Simulation summary

When Au3Cu [P21/m, #11] is calculated with r2SCAN meta-GGA, the shortest distance from Au to another atom is 2.786 Å.
When AuNiS2 [C2/c] is calculated with r2SCAN meta-GGA, the shortest distance from Au to another atom is 2.338 Å.